DFT results

TlInPd2F6 (Fm-3m) by SevenNet-0 (machine-learned potential) → volume per atom 16.2 Å³/atom
Lu2Mn3NiGe4 (C222) by SevenNet-0 (machine-learned potential) → volume per atom 16.2 Å³/atom
In2AlP2As (P3m1), +0.5% isotropic strain within the (0001) plane by r2SCAN → volume per atom 24.9 Å³/atom
K2MgBr2I2 (I4/mmm) by r2SCAN → volume per atom 35.6 Å³/atom